Computed values

[SevenNet-l3i5 (machine-learned potential)] Ba2BiVN4 in P4mm: formation enthalpy = -0.5 eV per atom
[r²SCAN] Nb4GaS8 in F-43m: formation enthalpy = -1.2 eV per atom